1. YRuGa (P-6m2): GGA-PBEsol elastic Debye temperature 268.6 K
2. Lu1 Ru1 Sn1 (No. 129): HSE lowest optical phonon at the zone centre (negative if imaginary) 79.67 cm⁻¹
3. La1 Mg2 Pd2 (No. 139): rVV10 density of states within about 0.2 eV of the Fermi level 0.489 states/eV per atom
4. N8 Si5 Sn1 (No. 6): r²SCAN mean distance from Si to its 4 nearest neighbours 1.753 Å
5. C3 Hf4 Ta1 V1 (No. 156): LDA density of states within about 0.2 eV of the Fermi level 0.943 states/eV per atom, largest spin moment on one atom 0.001 μB
6. Mg1 Pb2 S4 Sn1 (No. 10), using the Pb₂MgSnSe₄ cell parameters: HSE calculated band gap 0.7 eV
7. O4 Pb1 Si1 (No. 65): HISS calculated smallest direct gap 2.800 eV
8. LuHfNbO6 (P-31c): SevenNet-0 (machine-learned potential) volume 13 Å³/atom
9. Al1 Cu1 Ir1 Ru1 (No. 216): MACE-MPA-0 (machine-learned potential) lowest optical phonon at the zone centre (negative if imaginary) 126.0 cm⁻¹
10. In4 P4 Se1 Zn1 (No. 160): r2SCAN+rVV10 mean electron effective mass 0.09 m_e
11. Ba1 F1 Na1 Te1 (No. 129): PET-MAD-S 1.6 (machine-learned potential) elastic constant C44 20.56 GPa, Poisson's ratio (Hill average) 0.271, longitudinal speed of sound in a polycrystal 3.467 km/s, transverse speed of sound in a polycrystal 1.943 km/s, elastic Debye temperature 213.2 K
12. TaPt (R-3m): PET-OMat-S (machine-learned potential) (remark: without LO-TO splitting) highest zone-center phonon frequency 150 cm-1
13. WZ indium monophosphide, +1.5% uniaxial deformation along [11̄00]: GGA-PBEsol energy relative to the unstrained cell 1.538 meV/atom, uniaxial stress, positive in tension 1.325 GPa
14. C1 La1 (No. 139): r²SCAN calculated band gap 0.0 eV
15. Au1 Ti1 Zr2 (No. 123), biaxially strained by +1.6% in the (100) plane: r2SCAN-L volume 20 Å³/atom
16. half-Heusler ZrRhSb: GGA-PBEsol bulk modulus 152 GPa
17. lanthanum lutetium oxide (LaLuO₃) (No. 187): GGA-PBEsol lowest optical phonon at the zone centre (negative if imaginary) 82.29 cm⁻¹, mean electronic relative permittivity 3.743, mean lattice thermal conductivity at 300 K 11.12 W/(m K), lattice thermal conductivity across the c axis at 300 K 9.196 W/(m K), lattice thermal conductivity along the c axis at 300 K 14.96 W/(m K), mean lattice thermal conductivity at 300 K with a single isotope of each element 11.12 W/(m K)
18. SrRhGa (P4/nmm), +0.75% biaxial strain in the (001) plane: GGA-PBEsol (remark: without LO-TO splitting) highest zone-center phonon frequency 228 cm-1
19. In2Al2AsSb3 (R3m): r²SCAN lowest optical phonon at the zone centre (negative if imaginary) 30.80 cm⁻¹
20. Ba2 H1 N2 (No. 15), biaxially strained by -2% in the (001) plane: SevenNet-0 (machine-learned potential) (remark: without LO-TO splitting) highest zone-center phonon frequency 1326 cm-1
21. Cs1 Hg2 (No. 74): GGA-PBEsol density of states within about 0.2 eV of the Fermi level 0.658 states/eV per atom
22. BaSrPdAg (Amm2): MS1 density of states within about 0.2 eV of the Fermi level 0.510 states/eV per atom, mean Fermi velocity 4.942 10⁵ m/s
23. Br1 I5 Mn1 Rb2 (No. 107): r2SCAN+rVV10 net magnetic moment 0.3 μB/atom
24. Hg1 Se2 Sn1 (No. 123): GGA-PBEsol density of states within about 0.2 eV of the Fermi level 0.258 states/eV per atom, mean Fermi velocity 7.983 10⁵ m/s, shear modulus (Hill average) 23.06 GPa, Young's modulus (Hill average) 61.61 GPa, elastic constant C11 91.21 GPa, elastic constant C12 61.60 GPa